Calculated properties

Compound; Symmetry; Case; Functional; Theoretical band gap [eV]; experiment
Y2Pd2O5; No. 84; -; r2SCAN; 1.56; -
SnPtS4; I41md; -; HSE06; 0.00; -
ordered Mg0.75Hg0.25S0.75Se0.25; No. 38; at the lattice parameters of Cd3HgS3Se; v2-sregTM; 1.61; -
Hf7Ga2O6; No. 12; -; HSE06; 0.00; -
Li10SiP2Se12; No. 105; -1% uniaxial strain parallel to [100]; HSE06; 2.44; -
ordered Mg0.6Hg0.4S0.2Te0.8; No. 160; +1% uniaxial strain parallel to [1-100]; SCAN+rVV10; 0.39; -
GaAl4P4As; R3m; -; WC; 1.29; -
Rh4Ni2In2BC; No. 139; -; PBEsol; 0.00; -
CClN; No. 107; P = 4 GPa; HSE06+D3; 6.02; -
B-ditantalum pentoxide; No. 15; -; EV93; 3.44; Ta2O5 (orthorhombic): band gap 4.1 eV
ordered Zn0.25Hg0.75S0.25Te0.75; No. 25; -; HSE12s; 0.30; -
C4H8N3O4As; No. 1; -; DSH; 6.49; -